First-principles data

Formula  Symmetry  Theory  Formation energy [eV per atom]
La2O10Ti3Zn  I-4m2, tetragonal  r2SCAN  -3.3
BF2GaO3Ra  P63/m, hexagonal  r2SCAN  -3.0
Au2Gd5Sb  I4/mcm, tetragonal  r2SCAN  -0.8
CoCr2Ir  I4/mmm, tetragonal  r2SCAN  0.0
Br8MnNa2Pb  P2/m, monoclinic  r2SCAN+U+rVV10  -1.1
Al2Ba3CeO8  P-3m1, trigonal  r2SCAN  -3.2
ordered Ba0.5Sr0.5Zn2  Immm, orthorhombic  r2SCAN  -0.2
MgCu2-type Al2Ho  -  r2SCAN  -0.6
C6H6N10O8  P-1, triclinic  r2SCAN+rVV10  -0.1
Rb2LiSb  Cmcm  r2SCAN+rVV10  -0.6
GeO6SbTl  P-31c, trigonal  r2SCAN  -1.4
Ti3Nb2Ge3  P63/mcm  r2SCAN  -0.6
BaHgSb2Sr  Cmc21, orthorhombic  r2SCAN+rVV10  -1.0
Ca3GaSb3  Pnma, orthorhombic  r2SCAN+rVV10  -1.0
silver hexathiohypodiphosphate  P21/c, monoclinic  r2SCAN  -0.3
Na6Zn(SO4)4·2H2O  P-1, triclinic  r2SCAN  -1.7
Cs2O12PaU3  R-3m, rhombohedral  r2SCAN  -3.3
Ca2AmSbO6  Pc  r2SCAN  -2.8
Ir3Pu2Si  R-3m, rhombohedral  r2SCAN  -0.9
CuFe3Pt12  P4/mmm, tetragonal  r2SCAN  -0.3
S4SbU  P2/m, monoclinic  r2SCAN+rVV10  -1.0
INbS4  C2/c, monoclinic  r2SCAN+rVV10  -0.6
AgCsS3Te  P21/c, monoclinic  r2SCAN+rVV10  -0.5
C5H4CdN10  P-1  r2SCAN+rVV10  0.2